a dielectric-dependent hybrid + SOC run on PbSnO3/Sr0.5Pb0.5SnO3 on PbSnO3(001) finished: ΔEv (PbSnO₃ relative to Sr₀.₅Pb₀.₅SnO₃) = 0.147 eV, theoretical energy gap of PbSnO₃ = 3.003 eV, theoretical energy gap of Sr₀.₅Pb₀.₅SnO₃ = 3.263 eV
r2SCAN+rVV10 run on hexagonal Sc₅Si₃(0001)/α-CaF₂(111) finished: minimum interfacial distance = 2.04 Å, interface dipole Δ = 1.45 eV
r2SCAN+rVV10 run on tetragonal Ta₂Ni(101)/zinc-blende BN(110) finished: minimum interfacial distance = 2.04 Å, interface dipole Δ = -0.76 eV
r2SCAN+rVV10 with HSE06 band edges run on Fm-3m YSe(100) on Fm-3m LuN(100) (remark: this method failed a lab check: a barrier's change between two metals on one substrate) finished: φBn = -0.13 eV, φBp = 1.19 eV
r2SCAN with hybrid band edges run on 4H-SiC covered by a-Ta₀.₈Hf₀.₂O₂.₄ (remark: a learned potential made the glass) finished: valence-band offset ΔEv (hole barrier) = 2.167 eV
r2SCAN with HSE06 band edges run on TaNi₂ in contact with AlN(0001) (remark: this method failed its lab check) finished: φBn = 2.79 eV, φBp = 2.82 eV
HSE06 with r2SCAN's spin-orbit shift run on PtSeTe on Mo0.25W0.75Te2 finished: theoretical energy gap of Mo₀.₂₅W₀.₇₅Te₂ = 1.223 eV, theoretical energy gap of PtSeTe = 1.131 eV
r2SCAN+rVV10 run on Fdd2 PdF4(100) on Pnna SnWO4(010) finished: work of separation W_sep = 2.05 J/m^2, minimum interfacial distance = 1.91 Å, interface dipole Δ = 5.44 eV
HSE run on Pt in place of Ti at the interface of C54-TiSi2(010) on Si(001), 1.35×10¹⁴ per cm² (remark: another sort of site lies lower; an idealized interface; the same calculation in r2SCAN failed its lab check) finished: change in the conduction-band Schottky barrier with dopant segregation (doped − undoped) = 0.06 eV
r2SCAN with HSE06 band edges run on a-SiO₂ with a Ta₃Co metal gate (remark: a learned potential made the glass; doubtful) finished: φBp = 5.328 eV
r²SCAN run on Nb₅Si₃ in contact with Si(111), with S segregated at the interface finished: interfacial energy = 1.03 J/m^2
r2SCAN+rVV10 with HSE06 band edges run on La₂SiO₅(−101) (X1 oxyorthosilicate type) with a Tl(0001) overlayer finished: φBn = 2.54 eV
r2SCAN+rVV10 with HSE06 band edges run on I-42d CuBSe2(101) on Ia-3 Gd2O3(110) (remark: 4f levels left out) finished: ΔEv (CuBSe₂ relative to Gd₂O₃) = 2.44 eV, ΔEc (CuBSe₂ relative to Gd₂O₃) = -0.61 eV
r2SCAN+rVV10 with HSE06 band edges run on monolayer PbI2 on 1T-TaSe2 (remark: this method failed a lab check: a barrier's change between two contacts, against spectra) finished: φBp = 1.822 eV
r2SCAN+rVV10 run on hexagonal TiB₂(0001)/tetragonal ZnSiAs₂(110) (remark: this method failed a lab check: work of separation) finished: work of separation W_sep = 3.41 J/m^2
r2SCAN+rVV10 with HSE06 band edges run on hexagonal WS₂(0001)/monoclinic La₂Si₂O₇(011) heterointerface finished: ΔEv (WS₂ relative to La₂Si₂O₇) = 0.35 eV, ΔEc (WS₂ relative to La₂Si₂O₇) = -5.10 eV
r2SCAN+rVV10 run on Ni₂Si(210) (Co2Si type) with a TiN(001) overlayer finished: work of separation W_sep = 2.03 J/m^2, work of adhesion Wad (at most 2γ_metal) = 2.03 J/m^2, interlayer distance at the interface = 1.93 Å
r2SCAN with HSE06 band edges run on Y₃Au₂ in contact with BAs(001) (remark: this method failed its lab check) finished: φBn = 1.07 eV, φBp = 0.69 eV
r2SCAN+rVV10 run on NiGe(111) (MnP type) with an Os(0001) overlayer finished: work of separation W_sep = 3.74 J/m^2, work of adhesion Wad (at most 2γ_metal) = 3.74 J/m^2, Young's contact angle = 88 degrees, interlayer distance at the interface = 2.07 Å
r2SCAN+rVV10 run on tetragonal CoPt(001)/cubic perovskite RbGeI₃(100) (remark: this method failed a lab check: work of separation) finished: work of separation W_sep = 1.25 J/m^2
r2SCAN+rVV10 run on Nb-terminated Nb₂AlC(0001) (211 MAX type) with a W(110) overlayer finished: work of separation W_sep = 5.79 J/m^2, work of adhesion Wad (at most 2γ_metal) = 5.79 J/m^2, Young's contact angle = 61 degrees, interlayer distance at the interface = 2.43 Å
r2SCAN+rVV10 run on rhombohedral AlF₃(01-12)/HfO₂(001) [Pbca] finished: work of separation W_sep = 0.99 J/m^2, minimum interfacial distance = 1.88 Å, interface dipole Δ = 1.11 eV
r²SCAN run on C54-TiSi₂(111)//Si(001) interface, Zr on Ti site, sheet concentration of 1.12×10¹⁴ atoms/cm² (remark: an idealized interface; this method failed its lab check) finished: energy difference, interstitial in the Si interior minus principal interface site = 4.08 eV, substitutional impurity energy on the Ti site in the second atomic layer of C54-TiSi₂, relative to the main interface site = 0.00 eV, substitutional site energy on the titanium sublattice, third atomic layer of C54-phase TiSi₂, with the main interface site as zero = 0.35 eV, E(X_Ti, bulk C54-TiSi₂) − E(main interface site) = 0.77 eV
HSE06 with r2SCAN's spin-orbit shift run on monolayer HfS₂ stacked on monolayer TeO₂ finished: theoretical energy gap of TeO₂ = 3.665 eV, theoretical energy gap of HfS₂ = 2.007 eV